Formula; Space group; System; expt.; Functional; Computed bandgap [eV]
wurtzite GaAs; P63mc; -; GaAs (zincblende, F-43m): band gap 1.43 eV; PBEsol; 0.43
orthorhombic Ge3 Si6 Sn1; Imm2, No. 44; biaxially strained by +3% in the (100) plane; -; LDA; 0.00
trigonal Ru₅IrNi₃ intermetallic; P31m, No. 157; -; -; PBEsol+DMFT; 0.00
orthorhombic Ge3 Si7; Imm2, No. 44; +1% [010] uniaxial strain, lateral dimensions fixed; Si0.70Ge0.30 (alloy, amorphous): optical gap 1.5 eV (film, hydrogenated (a-Si1-xGex:H)); HSE06; 0.96
monoclinic cesium potassium gold phosphide (CsKAuP); P2₁/m, No. 11; external pressure of 4 GPa; -; mBJ; 1.36
cubic cesium molybdenum bromide (Cs₂MoBr₆); Fm3̄m, No. 225; -; -; SCAN; 0.00
Hf2CN4; P-3m1; -; -; HISS; 4.09
rhombohedral zinc selenide (ZnSe); R3m, No. 160; -; ZnSe (cubic, F-43m): band gap 2.67 eV (300 K); DSH+SOC; 2.84